DFT results

Rb2InGaS4 (space group P2/m) | DFT (PBEsol) | compression modulus: 50 GPa
InGa3N4 (space group Cm) | DFT (PBEsol) | compression modulus: 170 GPa
half-Heusler LuNiSb (space group No. 216), P = 8 GPa | DFT (PBEsol) | compression modulus: 142 GPa
orthorhombic SrScPt₂Ga₄ (space group No. 38) | PET-OMat-S (machine-learned potential) | compression modulus: 78 GPa
Mo2TeSe3 (space group C2/m) | rVV10 | compression modulus: 46 GPa
tetragonal OsGaIn (space group No. 107) | DFT (PBEsol) | compression modulus: 157 GPa
triclinic K₂Al₂Se₃S (space group No. 1) | PET-MAD-S 1.6 (machine-learned potential) | compression modulus: 15 GPa
trigonal LaAuSb (space group No. 156) | DFT (PBEsol) | compression modulus: 77 GPa
tetragonal ZrAuIn₂ (space group No. 123) | MACE-MPA-0 (machine-learned potential) | compression modulus: 97 GPa
Ca2Pd3In (space group R-3m) | DFT (PBEsol) | compression modulus: 92 GPa
orthorhombic GaAl₅Sb₆ (space group No. 25) | r2SCAN meta-GGA | compression modulus: 56 GPa
monoclinic MgNb₂S₆ (space group No. 12) | r2SCAN meta-GGA | compression modulus: 27 GPa